Simulation summary

Crystal & Space group & Theory & Volume-normalized absorption cross section of a small nanosphere in water (400–700 nm) [μm²/μm³] & Volume-normalized absorption cross section of a small nanosphere in water (700–1350 nm) [μm²/μm³] \\
\hline
orthorhombic ZnIn2GaSn2 & Ibam, no. 72 & r²SCAN & 6.0 & 2.5 \\
orthorhombic Mg5AgAu6 & Immm, no. 71 & r²SCAN & 9.6 & 2.2 \\
tetragonal Ba2YAg3Bi4 & P-4m2, no. 115 & r2SCAN+rVV10 & 14 & 9.8 \\
tetragonal Ca2IrGa7 & P-4m2, no. 115 & r²SCAN & 12 & 5.6 \\
tetragonal HfNi4Al3 & P4/mmm, no. 123 & r²SCAN & 16 & 7.8 \\
Zr3NiPtAuAl3 & P-6 & r²SCAN & 15 & 4.4 \\
PaVCo2H6 & R-3m & r²SCAN & 12 & 4.9 \\
tetragonal Fe2NiGaN & P4/mmm, no. 123 & r²SCAN & 12 & 4.0 \\
tetragonal YPd3 & I4/mmm, no. 139 & r²SCAN & 11 & 5.0 \\
tetragonal Sn4AsTe3 & P4/mmm, no. 123 & r2SCAN+rVV10 & 8.2 & 1.5 \\
tetragonal La2Pd3PtSn4 & P-4m2, no. 115 & r²SCAN & 24 & 7.1 \\
ScZr2Au & P4mm & r²SCAN & 17 & 4.1 \\
orthorhombic Pd3BiSb2 & Cmcm, no. 63 & r²SCAN & 22 & 2.9 \\
orthorhombic MgAu8In2 & Immm, no. 71 & r²SCAN & 22 & 1.9 \\
tetragonal Ir2PtB2 & I4/mmm, no. 139 & r²SCAN & 17 & 2.4 \\
tetragonal TiV2Co9 & P4/mmm, no. 123 & r²SCAN & 7.4 & 2.6 \\
cubic Li3Ni4Ge4 & I-43m, no. 217 & r²SCAN & 17 & 8.0 \\
trigonal YMgInGe2 & P3m1, no. 156 & r²SCAN & 9.6 & 2.8 \\
Ti2CdC MAX phase & - & r²SCAN & 16 & 6.9 \\
orthorhombic Ta2CuSi & Amm2, no. 38 & r²SCAN & 13 & 4.6 \\
Ca6Mg2P & Fm-3m & r²SCAN & 44 & 10 \\
tetragonal MnFeGa & I4mm, no. 107 & r²SCAN & 18 & 7.5 \\
tetragonal ScMnPt6 & P4/mmm, no. 123 & r²SCAN & 9.0 & 4.9 \\
Sc5MgSb6 & C2/m & r2SCAN+rVV10 & 13 & 5.1 \\